amorphous-phase InGaZnO4, Zn atom (bonded to 4 O; to 5 O without the defect; 2.26 Å from the defect) at an O vacancy holding one H (charge +1; as H on metal; the missing O was bonded to 2 In and 1 Zn; nearest metals In at 2.1 Å, In at 2.1 Å, Zn at 2.3 Å, Ga at 2.9 Å and Zn at 3.1 Å)
functional: LAK on r²SCAN geometries
remark: such values missed their lab check; a learned potential made the glass; the structure isn't a minimum in HSE06
quadrupole coupling C_Q of ⁶⁷Zn: -20.8 MHz

amorphous In-Ga-Zn oxide (In:Ga:Zn = 3:1:2), Zn atom (bonded to 4 O; 3.30 Å from the defect) at interstitial H (charge -1; as H on metal; nearest metals Ga at 1.6 Å, Zn at 2.1 Å, In at 3.1 Å, Zn at 3.2 Å and In at 3.3 Å)
functional: HSE06 on r²SCAN geometries
remark: such values missed their lab check; a learned potential made the glass; usually not the lowest form at this charge; includes a lasting rearrangement of the glass
quadrupole coupling C_Q of ⁶⁷Zn: -7.6 MHz